The (010) surface of thenardite (Na2SO4) [Fddd] (9.5 Å film) was studied in WC (remark: doubtful: it includes the strain energy of another functional's geometry), where its surface energy per unit area equals 0.4 J m⁻².
The (11-20) surface of SrCdSnH2 [P3m1] (7.1 Å film) was studied in PET-OMat-S (machine-learned potential), where its surface energy per unit area equals 0.4 J m⁻².
ScInN2 [P4/mmm] was studied in PET-MAD-S 1.6 (machine-learned potential), where its atomic volume equals 12 Å³ per atom.
Within rev-vdW-DF2, a (10-10)-oriented surface of Ta5NbN6 [P-62m] (4.5 Å thick film) is found to have a work function φ of 4.8 eV.